DFT results

| compound | space group | system | theory | shortest H-Cu distance [Å] |
|---|---|---|---|---|
| Cu | Fm-3m | W-H pair (W on Cu's site and interstitial H), 108-site supercell, 3.23 Å apart, sharing 3 host neighbours, H beside 6 Cu | r²SCAN | 1.79 |